Task: estimate the DFT-r2SCAN result for W₃TaN in P4/nmm.
Answer: mass per unit volume 17.94 g/cm³, energy above the lowest-energy combination of other phases 55 meV/atom, crystal binding energy relative to isolated atoms 7.82 eV atom⁻¹ and total DOS at the Fermi energy 0.20 per eV per atom

Task: estimate the DFT-r2SCAN result for HgSr₂ in P4/mmm.
Answer: mass per unit volume 5.33 g/cm³, energy above the lowest-energy combination of other phases 19 meV/atom, crystal binding energy relative to isolated atoms 1.75 eV atom⁻¹ and total DOS at the Fermi energy 0.71 per eV per atom